crystal; space group; case; theory; remark; EA [eV]
GaInNAs(1 1 0); #26; d_slab = 16.4 Å; N12; -; 4.44
TaMoReSe6; Cm; sheet, 1 layer; BEEF-vdW; -; 4.45
Pb2O3(0 0 1); #14; d_slab = 14.4 Å; HISS; -; 4.19
TlKS(1 0 0); #11; d_slab = 5.6 Å; HSE06; -; 1.62
HfSeHBr; -; neutral Hf vacancy in a sheet, 36-atom cell; HISS; doubtful; 5.67
LaH2I; #164; 2D sheet, 2 ML; MS-PBEl; -; 3.56
CoCl3; #148; 2D sheet, 3 ML; r2SCAN+rVV10; -; 5.44
NbTl2CsTe4(1 0 0); #121; d_slab = 12.3 Å; r2SCAN; -; 3.98
TiZnF6(11-20); #148; d_slab = 13.3 Å; HSE06; -; 6.15
AlGa3P3Sb(11-20); #160; d_slab = 6.0 Å; PBEsol; -; 5.00
Ba2MgAl2As4; C2/m; (010) surface, 8.1 Å film; HSE06; -; 2.95
Bi2Co2TaSc(1 0 0); #31; d_slab = 8.6 Å; r2SCAN+rVV10; -; 4.00
AlIn2NP2(0 1 0); #44; d_slab = 9.8 Å; r2SCAN; -; 4.29
Mg2ZnN2; C2/m; (100) surface, 9.3 Å film; HISS; -; 3.06
PbMn2Cl6; P-31m; (11-20) surface, 9.7 Å film; HSE06; -; 3.22
zinc blende BP(1 1 0); #216; d_slab = 14.4 Å; PBEsol; -; 5.24
SnCdGe2O6(0 0 1); #15; d_slab = 10.5 Å; SG4; -; 3.84
SnCr4S8(0 0 1); #216; d_slab = 10.0 Å; r2SCAN; -; 5.51
lapieite (NiCuSbS3); -; (0 0 1) slab, d_slab = 12.1 Å; r2SCAN; -; 4.56
Ho2CF2; -; film with its surfaces parallel to the (11-20) planes, approx. thickness 7 Å, Er instead of the outermost Ho; PBEsol; -; 2.83
BeK2Rb2As2; -; film with its surfaces parallel to the (11-20) planes, ca. 8 Å thick, in the ordered crystal's own setting, outermost Be sites occupied by Fe; PBEsol; -; 2.42
ZnSnO2(0 1 0); #6; d_slab = 8.5 Å; PBEsol; -; 3.32
SnHf2Se6; -; lead dopant on a tin site (Pb_Sn) in a sheet, substituted fraction x = 1/4; sX-LDA; -; 6.21
HgCsBrI2(0 1 0); #11; d_slab = 16.8 Å; r2SCAN; -; 3.74
GeI2; #164; 2D sheet, 4 ML; rev-vdW-DF2; -; 4.00
In5AsSb4(0 1 0); #44; d_slab = 11.4 Å; r2SCAN+rVV10; -; 4.07
Pt4S3Se5; Cm; sheet, 1 layer; HSE06+D3; doubtful; 3.95
LiNbO3-type ULiO3(11-20); -; d_slab = 8.1 Å; r2SCAN; -; 3.27
Ga3BN3P(11-20); #156; d_slab = 4.8 Å; r2SCAN; -; 4.17
Tl5ScS4; #12; 2D sheet, 2 ML; LDA; -; 4.13
Cd2MgS3(0 1 0); #36; d_slab = 3.5 Å; PBEsol; -; 3.47
GaIn3N2As2(0 1 0); #8; d_slab = 5.7 Å; HSE06; -; 4.20